{"formula": "tetragonal TiAl₃(112)/cubic La₂Zr₂O₇(110)", "xc": "r2SCAN+rVV10", "shortest interatomic distance across the interface [Å]": 1.81, "interface dipole Δ [eV]": 1.41}
{"formula": "cubic Nb(110)/orthorhombic YBO₃(100)", "xc": "r2SCAN+rVV10", "shortest interatomic distance across the interface [Å]": 2.14, "interface dipole Δ [eV]": 2.38}
{"formula": "hexagonal NbN(101̄0)/cubic ZnCr₂O₄(100)", "xc": "r2SCAN+rVV10", "shortest interatomic distance across the interface [Å]": 1.88, "interface dipole Δ [eV]": 0.375}
{"formula": "cubic Cs(110)/orthorhombic Fe₃Al₂Si₄(010)", "xc": "r2SCAN+rVV10", "shortest interatomic distance across the interface [Å]": 3.48, "work function of the film minus that of the substrate [eV]": -2.97}
{"formula": "cubic Ti₃AlC(110)/rhombohedral Al₂O₃(0001)", "xc": "r2SCAN+rVV10", "shortest interatomic distance across the interface [Å]": 2.17, "interface dipole Δ [eV]": 1.13}
{"formula": "cubic Ag(100)/tetragonal Bi₂OS₂(001)", "xc": "r2SCAN+rVV10", "shortest interatomic distance across the interface [Å]": 2.64, "interface dipole Δ [eV]": 0.218}
{"formula": "cubic Al(111)/orthorhombic CaMnO₃(100)", "xc": "r2SCAN+rVV10", "shortest interatomic distance across the interface [Å]": 1.75, "interface dipole Δ [eV]": -1.05}
{"formula": "Fm-3m ZrN(100) on Pmn21 AgCd2GaS4(100)", "xc": "r2SCAN+rVV10", "shortest interatomic distance across the interface [Å]": 2.68, "interface dipole Δ [eV]": -2.31}
{"formula": "Pm-3m Ti3AlN(110) on F-43m ZnSe(110)", "xc": "r2SCAN+rVV10", "shortest interatomic distance across the interface [Å]": 2.44, "interface dipole Δ [eV]": -1.14}
{"formula": "cubic ScAs(100)/tetragonal PdSe(001)", "xc": "r2SCAN+rVV10", "shortest interatomic distance across the interface [Å]": 2.49, "interface dipole Δ [eV]": -0.550}
{"formula": "cubic Li(110)/hexagonal AlN(101̄0)", "xc": "r2SCAN+rVV10", "shortest interatomic distance across the interface [Å]": 1.91, "interface dipole Δ [eV]": -0.585}
{"formula": "rhombohedral BaSnF₆(112̄0)/cubic C(111)", "xc": "r2SCAN+rVV10", "shortest interatomic distance across the interface [Å]": 2.69}